First-principles data

When a (010) slab of Pb4SSeTe2 [C2/m] (slab thickness = 8.8 Å) is calculated with DFT-LDA, the ionization energy is 4.77 eV.
We ran DFT (r2SCAN) on KInTe2 [I4/mcm] and found that its calculated bandgap energy is 1.36 eV.
When Pd4Cu3Sn2 [C2/m] is calculated with r2SCAN+D3(BJ)-ATM, the density of states within about 0.4 eV of the Fermi energy is 0.317 states/eV per atom.
When HfTiMoCu [P4mm] is calculated with MACE-MPA-0 (machine-learned potential), the Hill shear modulus is 50.68 GPa, the aggregate Young's modulus Y (VRH) is 134.2 GPa, the c11 is 224.1 GPa, the c12 is 95.51 GPa, the c13 is 90.20 GPa and the c33 is 160.9 GPa.
When Sb_Ru in NbRu2Al [Fm-3m] (12.5% Sb substitution) is calculated with vdW-DF, the density of states within about 0.4 eV of the Fermi energy is 0.687 states/eV per atom.
We ran DFT (PBEsol) on Cs4RuO4 [C2/m] and found that its enthalpy of formation is -1.25 eV/atom.
We ran PBEsol+D3 on RbAgF2 [R-3m] and found that its hole effective mass (harmonic mean over directions) is 4.233 m0.
When Y3GeC [Cmcm] is calculated with DFT (PBEsol), the mean atomic volume is 21.4 Å³ per atom.
When a (100) slab of Y2CuSe [Cmcm] (slab thickness = 11.6 Å) is calculated with DFT-LDA, the workfunction is 3.11 eV.
We ran DFT (PBEsol) on a (010) film of InBi (about 8 Å thick (on the ordered crystal's own axes), with Al for the outermost In) and found that its workfunction is 4.14 eV.
When Mg3WPt12 [P4/mmm] is calculated with DFT (r2SCAN), the density of states within about 0.4 eV of the Fermi energy is 0.660 states/eV per atom.
When TiIrCuAl6 [P4mm] is calculated with DFT (r2SCAN), the lattice parameter along the a axis is 4.228 Å and the unit cell dimension c is 8.762 Å.